First-principles data

1. surface reaction cyclo[CH(SiH3)CHCHCHCH]* → (Cp)* + SiH3* over Ni/Si-terminated NiSi(010), axis setting b < a < c: harmonic transition-state theory on rev-vdW-DF2 (remark: this method missed its lab check on barriers; a pose with a barely broken bond is lower) log10 of the backward rate constant in s⁻¹ (300 °C, per site at unit coverages) 1.7
2. reaction HfCp2N* + H* → HfCpN* + CpH* on Hf/N-terminated HfN(100): harmonic transition-state theory on optB88-vdW//rev-vdW-DF2 (remark: the same calculation in rev-vdW-DF2 missed its lab check on barriers; the saddle is only one stage's, and another may be higher; the barrier may be far too high, as the path may not begin at the reactant's lowest pose; DFT didn't follow the whole path) log10 of the backward rate constant in s⁻¹ (300 °C, per site at unit coverages) 0.2
3. elementary step cyclo[CH2CH2CH2CH2CH2CH2]* → cyclo[CH2CH2CH2CH2CH2CH]* + H* on the Si/Ti-terminated Ti5Si3(0001) surface: harmonic transition-state theory on RPBE//rev-vdW-DF2 (remark: the program warned about an electronic state) log10 of the backward rate constant in s⁻¹ (300 °C, per site at unit coverages) -4.1, log10 of the reaction probability per collision from the gas (300 °C) -12.2
4. dissociation of adsorbed AlH(CH3)2 into adsorbed AlH(CH3) and CH3 on the Al-terminated θ-CuAl2(001) surface bearing 2.2 hfac per nm², 1.83 nm² cell, hfac: hexafluoroacetylacetonate: harmonic transition-state theory on rev-vdW-DF2 (remark: this method missed its lab check on clean surfaces' barriers; the layer rearranges into a lower form than its reference; the surface itself rearranges; counts from the reactant's rearranged layer; the search may have missed a lower arrangement of the layer) log10 of the backward rate constant in s⁻¹ (300 °C, per site at unit coverages) 6.3